Compound & Case & Method & Largest angle subtended at Y by two Cl atoms [deg] \\
\hline
gaseous YCl3(CO)⁺ & doublet, cation of: carbonyltrichloroyttrium & ωB97X-D3(BJ) & 123 \\